Calculated properties

| crystal | symmetry | theory | result |
|---|---|---|---|
| CaAgVO4 | P21/m, no. 11 | r²SCAN | gap slope with pressure -98.5 meV/GPa; calculated gap slope with log volume 2.48 eV; calculated least direct gap slope with log volume 1.78 eV; hydrostatic bulk modulus 25.1 GPa |
| NaBaGaS3 | Pnma, no. 62 | r²SCAN | mean Bader charge (Na) 0.87 e; mean Bader charge (Ba) 1.51 e; mean Bader charge (Ga) 1.29 e; mean Bader charge (S) -1.22 e |
| TaCrFe4 | P-3m1 | r²SCAN | calculated band gap with spin-orbit coupling 0.00 eV |
| YMg2Sb2 | P-3m1 | r2SCAN+rVV10 | absorption of a small sphere in water (400 to 700 nm) 9.8 μm²/μm³; absorption of a small sphere in water (700 to 1350 nm) 11 μm²/μm³ |
| Gd2NF3 | Ibam, no. 72 | r²SCAN | field gradient Vzz (Gd) -19.2 ×10²¹ V/m²; field gradient's asymmetry (Gd) 0.16; quadrupole coupling size (Gd) 590 MHz; highest NQR line (Gd) 296 MHz; field gradient Vzz (N) -1.57 ×10²¹ V/m²; field gradient's asymmetry (N) 0.78 |
| FrAuPuSe3 | Cmcm | r2SCAN+rVV10 | mean electron effective mass 9.00 m_e |
| V5W5Si6 | Cm | r²SCAN | resistivity times mean free path along worst axis 23.3 ×10⁻¹⁶ Ω m² |
| Fe3Pd6Pt | P21/m, no. 11 | r²SCAN | sizes of spin moments (with spin-orbit coupling, Fe) 3.48 μB; sizes of spin moments (with spin-orbit coupling, Pt) 0.26 μB; net spin moment (with spin-orbit coupling) 12.19 μB per formula unit |
| LaRu4Sb12 | Im-3, no. 204 | r²SCAN | colour CIELAB (L*) 77; colour CIELAB (a*) 1; colour CIELAB (b*) -3; colour CIELAB (C*) 3 |
| CsLiPb2Cl6 | P1, no. 1 | r2SCAN+rVV10 | electron density of states mass 2.0 m_e; effective density of conduction states at 300 K 7.3e+19 per cm³; distance to the next conduction band 0.40 eV; hole mass 0.65 m_e; hole density of states mass 0.71 m_e; effective density of valence states at 300 K 1.5e+19 per cm³ |
| La2AgScTe5 | Cmc21, no. 36 | r2SCAN+rVV10 | formation energy -1.45 eV/atom |
| PdRh2Te2 | Ibam, no. 72 | HSE06 | calculated band gap with spin-orbit coupling 0.00 eV |
| SrCaZnSbAs | Cmc21, no. 36 | r2SCAN+rVV10 | volume 28.0 Å³/atom |
| YVCo2Sb2 | Pmn21, no. 31 | HSE06 | calculated band gap 1.28 eV |
| CaCo4Ge6 | I-42m, no. 121 | r²SCAN | nearest neighbours (Co–Ge) 2.27 Å; nearest neighbours (Ca–Co) 2.99 Å |
| V5CrFe2 | I4/mmm, no. 139 | r²SCAN | interband ε2 (0.5 eV) 53; interband ε2 (0.75 eV) 44; interband ε2 (1 eV) 41; interband ε2 (1.25 eV) 36; interband ε2 (1.5 eV) 30; interband ε2 (2 eV) 28 |
| Ba2Hf3S8 | C2/m, no. 12 | r2SCAN+rVV10 | bulk over shear modulus 3.45; longitudinal sound speed 3.88 km/s; transverse sound speed 1.78 km/s; mean sound speed 2.00 km/s; Debye temperature 199 K; minimum lattice thermal conductivity 0.46 W/(m K) |
| ZrAgZn17 | R3m, no. 160 | r²SCAN | reflectance (450 nm) 67 %; reflectance (550 nm) 65 %; reflectance (633 nm) 63 %; reflectance (650 nm) 64 % |
| CoMnS4 | P21/c, no. 14 | r²SCAN | plasma frequency 1.39 eV; rms Fermi velocity 2.18 ×10⁵ m/s; resistivity times mean free path 67.9 ×10⁻¹⁶ Ω m²; lowest plasma frequency 1.22 eV; highest plasma frequency 1.50 eV; resistivity times mean free path along best axis 65.1 ×10⁻¹⁶ Ω m² |
| Zr6In2ON | I4/mmm, no. 139 | r²SCAN | colour CIELAB (L*) 78; colour CIELAB (a*) -2; colour CIELAB (b*) -4; colour CIELAB (C*) 5 |
| Ti2RuRh | Fm-3m | r²SCAN | volume 14.5 Å³/atom |
| La2NpO6 | C2/m | r2SCAN+U | electrons per atom (filled shells, Np 5f) 3.5; band centre from the valence band top (filled shells, Np 5f) -2.25 eV; electrons per atom (filled shells, O 2p) 4.6; band centre from the valence band top (filled shells, O 2p) -2.50 eV |
| Mn2TiSe3 | Pm, no. 6 | HSE06 | calculated band gap 0.33 eV |
| CaLaPdGa | Amm2, no. 38 | r²SCAN | elastic constant (C11) 70.2 GPa; elastic constant (C12) 50.8 GPa; elastic constant (C13) 50.5 GPa; elastic constant (C22) 58.4 GPa; elastic constant (C23) 39.1 GPa; elastic constant (C33) 61.7 GPa |